Computed values

Formula; System; Theory; Remark; Bond distance R(Ta–H) [angstrom]; Distance from Ta to its nearest bonded N neighbour [angstrom]; Largest bond length d(Ta–N) [angstrom]; Substrate–adsorbate bond distance d(Ta–N) [angstrom]; Substrate–adsorbate bond distance d(Ta–C) [angstrom]
bare θ-TaN(0001), ending in Ta; "surface Ta atom (bonded to H and 3 N, and to N and C of the adsorbate; level with the adsorbate-free surface's top heavy atom; one of 2 alike) beside reacted SiMe2(NMe2)2 (split into C4H12NSi (on Ta) and C2H6N (on Ta)), adsorbed at an areal density of 1.12/nm²"; r2SCAN+rVV10; "the surface is metastable, as it has a lower form; other products may be lower"; 2.03; 2.23; 2.26; 2.34; 2.49